DFT results

compound	space group	system	functional	lattice thermal conductivity in its best direction at 300 K by the Boltzmann equation in r2SCAN [W/(m K)]	mean lattice thermal conductivity with one isotope of each element at 300 K by the Boltzmann equation in r2SCAN [W/(m K)]	share of the heat-carrying phonons' scattering that is by four-phonon collisions at 300 K by the Boltzmann equation in r2SCAN [%]	free path beyond which half of the heat is carried at 300 K by the Boltzmann equation in r2SCAN [nm]	lattice thermal conductivity along a at 300 K by the Boltzmann equation in r2SCAN [W/(m K)]	lattice thermal conductivity along b at 300 K by the Boltzmann equation in r2SCAN [W/(m K)]
SrGeTeO<sub>6</sub>	P312, no. 149	temperature: 300	DFT-r2SCAN	12.54	10.48	5.0	35.9	12.54	12.54